DFT results

We ran r²SCAN+rVV10 on the reaction Si-O + HBr → Si-Br + H-O of one molecule with one Si-O bond in a-SiOCN containing 11 at.% H (Si40O40N18C10H14 cell) (at one 1.63 Å bond picked for a low transition state, with the attacked Si bonded to 4 O, and the leaving O to 2 Si at an angle of 144° to the bond, at the transition state) (remark: the glass is a bond-switching model) and found that its distance from the attacked Si to the leaving O is 1.80 Å, its distance from the attacked Si to the molecule's Br is 2.81 Å, its distance from the molecule's Br to the transferred H is 2.04 Å and its distance from the leaving O to the transferred H is 1.04 Å.
When the reaction Si-O + H2 → Si-H + H-O of one molecule with one Si-O bond in amorphous Al2SiO5 network (at one 1.62 Å bond picked as typical, with the attacked Si bonded to 5 O, and the leaving O to 1 Si and 2 Al at angles of 93° and 132° to the bond, with the molecule beside it, before it reacts) is calculated with r²SCAN+rVV10 (remark: a learned potential made the glass), the distance from the attacked Si to the leaving O is 1.62 Å, the distance from the attacked Si to the molecule's attacking H is 5.09 Å, the distance from the molecule's attacking H to the transferred H is 0.74 Å and the distance from the leaving O to the transferred H is 3.89 Å.
We ran r²SCAN+rVV10 on the reaction Si-O + CH3OH → Si-OCH3 + H-O of one molecule with one Si-O bond in amorphous Si2N2O (at one 1.63 Å bond picked for a low transition state and for a low product, with the attacked Si bonded to 3 O and 1 N, and the leaving O to 2 Si at an angle of 120° to the bond, in the product) (remark: a learned potential made the glass; the attacked bond doesn't fully break) and found that its distance from the attacked Si to the leaving O is 1.92 Å, its distance from the attacked Si to the molecule's O is 1.64 Å, its distance from the molecule's O to the transferred H is 2.53 Å and its distance from the leaving O to the transferred H is 0.99 Å.